Calculated properties

[r2SCAN+rVV10] HfFe3Ag2As4 (No. 6): energy of formation = -0.2 eV/atom